Simulation summary

## initially bare Rh(111), after adsorbing 4.0 Br per nm², reaction Br(g) → Br(surface), 0.75 nm² cell
RPBE//r2SCAN+rVV10 results
remark: r2SCAN+rVV10 missed its lab check; r2SCAN+rVV10's magnetism here may be an artefact
average ΔE of reaction over the coverage range from zero to the present coverage: -2.66 eV

## β-Si3N4(10-10) (4.5 NH2/nm², 4.5 NH/nm²) after Cl substitution of 1.5 NH2/nm², reaction NH2(surface) + 1/2 Cl2(g) → Cl(surface) + 1/2 N2(g) + H2(g), 1.32 nm² surface cell
RPBE//r2SCAN+rVV10 results
remark: not checked against measurements
average ΔE of reaction over the coverage range from zero to the present coverage: -0.41 eV

## initially bare GaN(10-10), after adsorbing 2.0 F per nm², reaction HF(g) → F(surface) + 1/2 H2(g), 0.99 nm² cell
rev-vdW-DF2//r2SCAN+rVV10 results
remark: not checked against measurements
average ΔE of reaction over the coverage range from zero to the present coverage: -0.08 eV

## H-passivated Ge(110) slab, one H per top Ge atom, with 1.5 H per square nanometre adsorbed on it, reaction H(g) → H(surface), 1.36 nm² surface cell
r2SCAN+rVV10 results
remark: this method missed its lab check on metals; a rebuilt layer, which a real surface needn't reach
average ΔE of reaction over the coverage range from zero to the present coverage: -2.03 eV

## tungsten (110) surface, bare before adsorption, with 3.5 × 10¹⁴ N atoms/cm² adsorbed, reaction N(g) → N(surface), 0.85 nm² surface cell
rev-vdW-DF2//r2SCAN+rVV10 results
remark: r2SCAN+rVV10 missed its lab check
average ΔE of reaction over the coverage range from zero to the present coverage: -7.23 eV

## rearranged form of bare monoclinic ZrO2(001), after replacing 0.9 O per nm² by 2 Cl each, reaction O(surface) + 2 HCl(g) → 2 Cl(surface) + H2O(g), 1.07 nm² cell
HSE06//r2SCAN+rVV10 results
remark: not checked against measurements
average ΔE of reaction over the coverage range from zero to the present coverage: -2.56 eV

## ruthenium (10-10) surface, bare before adsorption, with 6.5 × 10¹⁴ Br atoms/cm² adsorbed, reaction 1/2 Br2(g) → Br(surface), 0.92 nm² surface cell
RPBE//r2SCAN+rVV10 results
remark: r2SCAN+rVV10 missed its lab check; r2SCAN+rVV10's magnetism here may be an artefact
average ΔE of reaction over the coverage range from zero to the present coverage: -1.74 eV
interval-averaged reaction energy (coverage from 4.4/nm² to the current coverage): -1.08 eV

## silicon (111) surface, initially bare with a (2×2) adatom and rest-atom structure, with 7.8 × 10¹⁴ Br atoms/cm² adsorbed, reaction Br(g) → Br(surface), 1.53 nm² surface cell
r2SCAN+rVV10 results
remark: this method missed its lab check on metals; a rebuilt layer, which a real surface needn't reach
average ΔE of reaction over the coverage range from zero to the present coverage: -3.51 eV

## diamond(100)-(2×1), with one H on each dimer atom, after adsorbing 15.8 O per nm², reaction H2O(g) → O(surface) + H2(g), 1.01 nm² cell
r2SCAN+rVV10 results
remark: this method missed its lab check on metals
average ΔE of reaction over the coverage range from zero to the present coverage: 0.78 eV

## initially bare Nb(110), after adsorbing 6.5 H per nm², reaction 1/2 H2(g) → H(surface), 0.92 nm² cell
r2SCAN+rVV10 results
remark: this method missed its lab check
average ΔE of reaction over the coverage range from zero to the present coverage: -1.10 eV
interval-averaged reaction energy (coverage from 4.3/nm² to the current coverage): -1.11 eV

## initially bare ZrN(100), after adsorbing 4.8 O per nm², reaction O(g) → O(surface), 0.84 nm² cell
r2SCAN+rVV10 results
remark: not checked against measurements; a rebuilt layer, which a real surface needn't reach
average ΔE of reaction over the coverage range from zero to the present coverage: -7.14 eV

## initially bare rutile SnO2(110), after replacing 3.1 O per nm² by S, reaction O(surface) + 1/2 S2(g) → S(surface) + 1/2 O2(g), 1.29 nm² surface cell
r2SCAN+rVV10 results
remark: not checked against measurements; sensitive to the slab's thickness
average ΔE of reaction over the coverage range from zero to the present coverage: 1.12 eV

## H-terminated 4H-SiC(0001) (one H per top Si) with 12.2 H per nm² replaced by Br, reaction H(surface) + HBr(g) → Br(surface) + H2(g), 0.98 nm² surface cell
r2SCAN+rVV10 results
remark: this method missed its lab check on metals; a rebuilt layer, which a real surface needn't reach; on the hexagonally stacked one of this polytype's two terraces
average ΔE of reaction over the coverage range from zero to the present coverage: 0.12 eV
interval-averaged reaction energy (coverage from 9.2/nm² to the current coverage): 1.47 eV

## initially bare Au(100), after adsorbing 23.8 F per nm², reaction 1/2 F2(g) → F(surface), 1.34 nm² cell
rev-vdW-DF2//r2SCAN+rVV10 results
remark: r2SCAN+rVV10 missed its lab check; a rebuilt layer, which a real surface needn't reach
average ΔE of reaction over the coverage range from zero to the present coverage: -1.57 eV
interval-averaged reaction energy (coverage from 17.8/nm² to the current coverage): -1.40 eV

## α-quartz SiO2(10-10) with 7.6 vicinal silanols per nm², after adsorbing 1.5 HCl per nm², reaction HCl(g) → HCl(surface, split or whole), 1.31 nm² surface cell
r2SCAN+rVV10 results
remark: not checked against measurements
average ΔE of reaction over the coverage range from zero to the present coverage: -0.43 eV
interval-averaged reaction energy (coverage from 0.8/nm² to the current coverage): -0.46 eV

## initially bare tetragonal SrTiO3(001), SrO-ended, after adsorbing 0.8 HBr per nm², reaction HBr(g) → HBr(surface, split or whole), 1.21 nm² cell
RPA@PBEsol//r2SCAN+rVV10 results
remark: not checked against measurements
average ΔE of reaction over the coverage range from zero to the present coverage: -2.72 eV

## initially bare m-WO3(001) at an oxygen replacement density of 1.8 nm⁻², with 2 Br taking the place of each O, reaction O(surface) + 2 HBr(g) → 2 Br(surface) + H2O(g), 1.08 nm² surface cell
r2SCAN+rVV10 results
remark: not checked against measurements
average ΔE of reaction over the coverage range from zero to the present coverage: -0.77 eV
interval-averaged reaction energy (coverage from 0.9/nm² to the current coverage): -0.98 eV

## initially bare Pd(111), after adsorbing 5.1 O per nm², reaction H2O(g) → O(surface) + H2(g), 0.79 nm² cell
rev-vdW-DF2//r2SCAN+rVV10 results
remark: r2SCAN+rVV10 missed its lab check; a rebuilt layer, which a real surface needn't reach; its electronic state is in doubt; r2SCAN+rVV10's magnetism here may be an artefact
average ΔE of reaction over the coverage range from zero to the present coverage: 1.14 eV

## silver (111) surface, bare before adsorption, with 3.5 × 10¹⁴ S atoms/cm² adsorbed, reaction H2S(g) → S(surface) + H2(g), 0.86 nm² surface cell
RPBE//r2SCAN+rVV10 results
remark: r2SCAN+rVV10 missed its lab check
average ΔE of reaction over the coverage range from zero to the present coverage: 0.05 eV

## clean hexagonal La2O3(0001) surface after substitution of 7.5 O nm⁻² by 2 F each, reaction O(surface) + F2(g) → 2 F(surface) + 1/2 O2(g), 1.20 nm² surface cell
HSE06//r2SCAN+rVV10 results
remark: not checked against measurements; a rebuilt layer, which a real surface needn't reach
average ΔE of reaction over the coverage range from zero to the present coverage: -6.50 eV

## initially bare Al(100), after adsorbing 6.3 N per nm², reaction 1/2 N2(g) → N(surface), 1.27 nm² cell
rev-vdW-DF2//r2SCAN+rVV10 results
remark: r2SCAN+rVV10 missed its lab check; a rebuilt layer, which a real surface needn't reach
average ΔE of reaction over the coverage range from zero to the present coverage: -1.89 eV
interval-averaged reaction energy (coverage from 3.1/nm² to the current coverage): -2.13 eV

## fluorinated anatase TiO2(101) with 5.2 terminal and 5.2 bridge-bonded F/nm², after 2:1 F-for-O substitution at 2.6 O/nm², reaction O(surface) + 2 HF(g) → 2 F(surface) + H2O(g), 1.16 nm² surface cell
HSE06//r2SCAN+rVV10 results
remark: not checked against measurements; a rebuilt layer, which a real surface needn't reach
average ΔE of reaction over the coverage range from zero to the present coverage: -0.63 eV
interval-averaged reaction energy (coverage from 1.7/nm² to the current coverage): -0.63 eV

## initially bare rutile GeO2(110), after replacing 8.4 O per nm² by S, reaction O(surface) + 1/2 S2(g) → S(surface) + 1/2 O2(g), 1.07 nm² surface cell
RPBE//r2SCAN+rVV10 results
remark: not checked against measurements; a rebuilt layer, which a real surface needn't reach; sensitive to the slab's thickness
average ΔE of reaction over the coverage range from zero to the present coverage: 1.73 eV

## iridium (100) surface, bare before adsorption, with 0.9 × 10¹⁴ Cl atoms/cm² adsorbed, reaction HCl(g) → Cl(surface) + 1/2 H2(g), 1.18 nm² surface cell
rev-vdW-DF2//r2SCAN+rVV10 results
remark: r2SCAN+rVV10 missed its lab check
average ΔE of reaction over the coverage range from zero to the present coverage: -1.21 eV

## hydroxylated MgO(111) surface (13.1 bridging OH per nm²) after substitution of 9.8 OH per nm² with Br, reaction OH(surface) + HBr(g) → Br(surface) + H2O(g), 0.92 nm² surface cell
rev-vdW-DF2//r2SCAN+rVV10 results
remark: not checked against measurements; a rebuilt layer, which a real surface needn't reach
average ΔE of reaction over the coverage range from zero to the present coverage: 0.33 eV
interval-averaged reaction energy (coverage from 6.6/nm² to the current coverage): 0.44 eV

## rearranged form of fluorinated monoclinic HfO2(-111), with F, after adsorbing 4.6 HF per nm², reaction HF(g) → HF(surface, split or whole), 1.31 nm² cell
r2SCAN+rVV10 results
remark: not checked against measurements; a rebuilt layer, which a real surface needn't reach
average ΔE of reaction over the coverage range from zero to the present coverage: -1.29 eV
interval-averaged reaction energy (coverage from 3.1/nm² to the current coverage): -1.10 eV

## initially clean TiN(100) after adsorption of 8.4 S atoms per nm², reaction S(g) → S(surface), 0.71 nm² surface cell
rev-vdW-DF2//r2SCAN+rVV10 results
remark: not checked against measurements; a rebuilt layer, which a real surface needn't reach; the slab may be too thin
average ΔE of reaction over the coverage range from zero to the present coverage: -3.61 eV

## restructured C54 TiSi2(001) with 3.8 I nm⁻² adsorbed on the initially bare surface, reaction HI(g) → I(surface) + 1/2 H2(g), 1.57 nm² surface cell
RPBE//r2SCAN+rVV10 results
remark: not checked against measurements; a rebuilt layer, which a real surface needn't reach; r2SCAN+rVV10's magnetism here may be an artefact
average ΔE of reaction over the coverage range from zero to the present coverage: -1.43 eV